amorphous InGaZnO4 (cooled at 270 K/ps), Ga atom (bonded to 4 O at 1.81 to 1.86 Å), defect-free, quenched sample 8 by LAK on r2SCAN geometries (remark: such values missed their lab check; a learned potential made the glass) => ⁷¹Ga quadrupole coupling C_Q (eQV_zz/h) -13.2 MHz